DFT results

At the LDA level, a (100)-oriented monoclinic TiTaAl4 surface (P2/m) (thickness t = 18.1 Å) shows an electron work function of 4.33 eV.
At the HSE06@PBE level, a (110)-oriented Nowotny–Juza lithium zinc nitride surface (thickness t = 5.2 Å) shows an electron affinity of 3.31 eV.
At the GGA-PBEsol level, a neutral vacant P site in cubic SrIrP (P2_13) (24-atom supercell) shows a mean density of states in a window of roughly ±0.4 eV centred on EF of 0.426 states/eV per atom.
According to MACE-MPA-0 (machine-learned potential), tetragonal CsSeO4 (I4_1/amd) (remark: doubtful: it relaxed to a cell whose proportions differ from the given one's by over 8%) has a cell volume per atom of 23.8 A^3/atom.
At the optB88-vdW level, a (010)-oriented orthorhombic ordered NbAs0.5P0.5 surface (Imm2) (thickness t = 6.9 Å) shows a mean density of states in a window of roughly ±0.2 eV centred on EF of 0.608 states/eV per atom.
According to PW91, the neutral Hf self-interstitial in orthorhombic ordered Hf0.75Zr0.25O2 (Amm2) (24-atom supercell, elemental reference states) (remark: doubtful: it includes the strain energy of another functional's geometry) has an energy of formation of 4.92 eV.
At the GGA-PBE level, hexagonal TaNbCP (P-6m2) shows a bulk modulus of 177 GPa.
At the PBE+D3(BJ) level, rhombohedral dicalcium nitride (Ca2N) (R-3m) shows a theoretical energy gap of 0.00 eV.
According to r²SCAN+rVV10, a sheet of ScGeBiTe4 (R3m) (1 layer) (remark: doubtful) has an ionization potential of 6.01 eV.
At the GGA-PBEsol level, a (100)-oriented tetragonal Zn3STe2 surface (I-4m2) (thickness t = 6.3 Å) (remark: doubtful: it includes the strain energy of another functional's geometry) shows a surface energy σ of 0.37 J/m2.
At the WC level, a neutral B interstitial in orthorhombic Ti6CN5 (Cmmm) (24-atom supercell) shows a mean density of states in a window of roughly ±0.4 eV centred on EF of 0.386 states/eV per atom.
At the revPBE+D3(BJ) level, a neutral H interstitial in cubic ordered Ga0.25Al0.75N (P-43m) (32-atom supercell) (remark: doubtful) shows a total magnetization of the cell of 0.185 μB and a largest atomic spin magnetic moment of 0.005 μB.
At the GGA-PBEsol level, a (010)-oriented monoclinic ordered Ga0.8Al0.2P0.2As0.8 surface (Cm) (thickness t = 6.0 Å) shows an ionization potential of 5.16 eV.
According to LDA, a (110)-oriented tetragonal CoNi surface (P4/mmm) (thickness t = 6.9 Å) has an electron work function of 5.15 eV.
According to GGA-PBEsol, O-site N (site 3 of 6) in orthorhombic TaNbO5 (Pmm2) (doped with 2.5% nitrogen) has a total magnetization of the cell of 1.002 μB and a largest atomic spin magnetic moment of 0.499 μB.
According to GGA-PBE, Cu-site Mn (site 2 of 2) in tetragonal Co3Cu3Cd2N2 (P-4m2) (doped with 16.7% manganese) (remark: doubtful) has a largest atomic spin magnetic moment of 2.245 μB.